Simulation summary

crystal; space group; case; method; remark; me* [m_e]
magnesium carbodiimide (MgCN2); R-3m; -; HSE06; -; 0.86
ordered Mg0.25Cd0.25Zn0.5Te0.25Se0.75; Pm; -; r2SCAN; -; 0.13
rubidium dibromoiodate (RbIBr2); C2/m; -; HSE06; -; 0.76
Ba2PoMnO6; Fm-3m; -; HSE12; "not the ground state; doubtful"; 0.25
Sr2ZnPAs; P21/m; -; SOGGA; -; 0.10
Ga2SeS4; I4/m; -; r2SCAN; doubtful; 0.36
Cs2Rb2K4Pd3PtTe8; P1; -; SCAN+rVV10; doubtful; 0.48
Mg6SSe5; C2/m; -; PBEsol; doubtful; 0.29
ordered Cd0.8Hg0.2S0.6Se0.4; Imm2; -; r2SCAN; -; 0.10
Pb2TeO5; C2/m; -; PBEsol; -; 0.61
HfSn2S4Se2; C2/m; two-dimensional structure, 3 layers; r2SCAN+D3(BJ); -; 0.63
FrRuF6 (francium ruthenium fluoride); R-3m; -; PBEsol; doubtful; 5.03
Ca2MgPAs; Cmc2_1; -; TASK; -; 0.41
cesium lead iodide dibromide (CsPbIBr2); Cmc2_1; -; BEEF-vdW; -; 0.55
ordered Mg0.4Zn0.6S0.2Se0.8; R3m; -; r2SCAN+SOC; -; 0.18
strontium orthogermanate (Sr2GeO4); Fddd; -; r2SCAN; -; 0.40
AsSBr; P2_1/m; -; TASK; doubtful; 0.48
ordered BaTe0.75Se0.25; Im-3m; -; PBEsol; -; 0.24
YBiO2Se; Cmcm; -; HSE03+SOC; -; 0.65
LaH2Cl; R-3m; two-dimensional structure, 2 layers; r2SCAN+D3(BJ); -; 1.73
ordered Mg0.5Cd0.25Hg0.25Te; P3m1; -; SOGGA; -; 0.06
Mg6Zn2Se5STe2; Fmm2; -; PBEsol; -; 0.17
CsRbPtC2 (cesium rubidium platinum carbide); P3m1; -; r2SCAN; -; 0.35
Cu2HfS3; P21/m; -; PBEsol; doubtful; 0.88
ordered Cd0.5Mg0.125Zn0.375O; P1; -; r2SCAN; -; 0.14
ordered MgAl0.5In1.5Te4; C2; -; sX-LDA; -; 0.16
CuAg2TaSSe3; Cm; -; mBJ; -; 1.38
Sn2SiSe2S2; Cm; -; r2SCAN; -; 0.44
SrPb2F6; Immm; -; HLE16; -; 0.93
scandium thiophosphate (ScPS4); P-1; -; LDA; -; 1.09
LaFAt2; R3m; -; r2SCAN+rVV10+SOC; -; 0.93
KMg3CdP3 (potassium magnesium cadmium phosphide); Pmm2; -; r2SCAN; -; 0.41